When a vacancy on an O site near the interface of SiO<sub>2</sub> with polar-face 4H-SiC (structure model 3) (0.7 Å into the amorphous SiO2 from interface 1, the Si face, (0001), of 4H-SiC against SiO2, total charge 0, reaction: among the atoms of Si-Si + H2, a step that breaks H-H and forms Si-H and Si-H) is calculated with r²SCAN + transition-state theory with a kT/h prefactor (remark: one path at one site in one model; a more direct path may be much lower; not checked against measurements), the log10(k<sub>f</sub>/s⁻¹) with zero-point energy correction at 125 °C is -3.3, the log10(k<sub>f</sub>/s⁻¹) with zero-point energy correction at 400 °C is 3.6, the log10 of the reverse-reaction rate per second with zero-point vibrational energy correction, 125 °C is -26.4 and the log10 of the reverse-reaction rate per second with zero-point vibrational energy correction, 400 °C is -10.1.